Simulation summary

Task: estimate the ωB97M-V//ωB97X-D3(BJ) result for the gas-phase reaction Al(CH3CH(CH3)O)(CH3)2 + cyclo[OSiH2OSiH2] → Al(OSiH2OSiH2OCH(CH3)2)(CH3)2 (second reactant: a molecular model of a siloxane ring of two Si; surface modeled: silica) (remark: not checked against measurements; the new group bends back onto the metal, which a surface may not allow; the bond is only partly broken in the product).
Answer: reaction enthalpy at 298 K -221.0 kJ/mol, Gibbs energy of reaction at 100 °C and 1 bar -150.1 kJ/mol, Gibbs energy of reaction at 200 °C and 1 bar -131.2 kJ/mol, Gibbs energy of reaction at 300 °C and 1 bar -112.6 kJ/mol and Gibbs energy of reaction at 400 °C and 1 bar -94.2 kJ/mol

Task: estimate the r²SCAN+rVV10 result for Hf0.5Zr0.5O2:Lu (Pca2₁, 12.5% cation-site substitution, 3.12% of O sites vacant for charge balance) (cell and ions relaxed to zero stress, single Hf14Zr14Lu4O62 SQS cell).
Answer: effective coordination number of O 3.4 and mean bond length of O 2.142 Å